DFT results

rev-vdW-DF2 run on Ru(PhEt)(chd) adsorbed on Ru(0001) precovered with 10.1 H per nm², 1.59 nm² cell, PhEt: ethylbenzene, chd: 1,3-cyclohexadiene (remark: the search may have missed a lower arrangement of the layer) finished: shortest C-Ru distance (adsorbate C, surface Ru) = 2.23 Å, r_max(C–C), adsorbate-internal bonds = 1.54 Å, maximum Ru–C bond distance in the adsorbate = 2.33 Å
vdW-DF2 run on acetone adsorbed on bare RuAl(110), adsorbed without dissociation, 1.00/nm² finished: shortest adsorbate–surface C–Ru distance = 2.19 Å